Calculated properties

Zr2Ti2VN5 in Imm2 | PET-OMat-S (machine-learned potential) | incompressibility 241 GPa
ordered Zn0.25Cd0.75O in Pm-3m | PBEsol | incompressibility 152 GPa
KNaSe in F-43m | PBE | incompressibility 19 GPa
Li2HCl in R-3m | r²SCAN | incompressibility 32 GPa
Co3PdAg5Sn3 in P3m1 | MACE-MPA-0 (machine-learned potential) | incompressibility 93 GPa
GaVC2 in P63mc | PBEsol | incompressibility 173 GPa
ordered Hg0.8Zn0.2Te in Imm2 | PET-OMat-S+D3(BJ) (machine-learned potential) | incompressibility 40 GPa
HfNbW2C3 in R3m | PET-OMat-S (machine-learned potential) | incompressibility 264 GPa
ordered AlSb0.25As0.75 in P-43m | PBE | incompressibility 62 GPa
CoCuAl3 in P3m1 | LDA | incompressibility 140 GPa
Mn3Cu3Sn2 in Amm2 | MACE-MPA-0 (machine-learned potential) | incompressibility 75 GPa
InAl2P2As in P3m1 | PBEsol | incompressibility 75 GPa
ordered NiSe0.5Te0.5 in P4mm | PBE+D3(BJ) | incompressibility 55 GPa
Ga5PAs2Sb2 in R3m | SevenNet-0 (machine-learned potential) | incompressibility 48 GPa
ordered Sb2S0.5SeTe1.5 in Cm | PBE+D3(BJ) | incompressibility 40 GPa
ordered GaAlSe1.5S1.5 in Cm | PET-OMAD-S (machine-learned potential) | incompressibility 60 GPa
La8O8TeSSe2 in C2/m | SevenNet-0 (machine-learned potential) | incompressibility 79 GPa
TiCuAl3 in P3m1 | PBEsol | incompressibility 101 GPa
ordered FeGe0.5Si0.5 in P21 | SevenNet-0 (machine-learned potential) | incompressibility 138 GPa
Sc2In3AlN6 in C2/m | PBEsol | incompressibility 199 GPa
NbCoPb in F-43m | PBEsol | incompressibility 161 GPa
ordered CaSi1.25Ge0.75 in R3m | PET-OMat-S (machine-learned potential) | incompressibility 54 GPa
rock-salt CsBr in Fm-3m | PBE+D4 | incompressibility 12 GPa; vs measured: CsBr (phase not stated): bulk modulus = 15.8 GPa (298 K, adiabatic, from single-crystal elastic constants, ultrasonic)
Ca3CO in Pm-3m | PBE | incompressibility 64 GPa
ordered Sn0.125Si0.375Ge0.5 in P-43m | r²SCAN | incompressibility 75 GPa
cubic antiperovskite Ca3NAs | PBE | incompressibility 61 GPa
LaYI6 in R3 | SevenNet-l3i5+D3(BJ) (machine-learned potential) | incompressibility 11 GPa
ordered BaI1.25Cl0.75 in Pm | LDA | incompressibility 31 GPa
In2GaAlN4 in Pm | GFN1-xTB (tight binding) | incompressibility 87 GPa
spinel ZnIn2O4 in Fd-3m | PBE | incompressibility 135 GPa
ordered Al0.5Ga0.5P in P-4m2 | PBEsol (remark: doubtful) | incompressibility 86 GPa
Hf2TiC3 in Cmmm | PET-MAD-S 1.6 (machine-learned potential) | incompressibility 223 GPa